Computed values

Ta2Ge [Pnma], Si substituting for Ge, 1 in 8 | GGA-PBEsol | energy of substitution -0.59 eV
tetragonal VLaO4, Fe-on-vanadium substitution, 1 out of 6 | r²SCAN (remark: doubtful: two programs disagree under PBEsol) | energy of substitution 6.08 eV